Calculated properties

We ran DFT-HSE06 on the point defect Sb_{Y} in bixbyite yttrium(III) oxide (charge +1, spin 1/2, on the Y site with 6 O at a mean 2.28 Å, about C3 symmetry, nucleus: Sb with 6 O at 2.12 to 2.22 Å, part of the defect and with the most spin) (remark: this charge is never the stable one) and found that its ¹²¹Sb nuclear quadrupole coupling constant is -45.2 MHz, its ηQ is 0.00, its ∫(ρ↑ − ρ↓) dV over the atom's Voronoi cell is 0.277 electrons, its Ns↑ − Ns↓ in the atom's PAW sphere is 0.342 electrons, its atomic p spin population ρp (PAW sphere) is -0.008 electrons and its d-orbital spin population in the atom's PAW sphere is -0.003 electrons.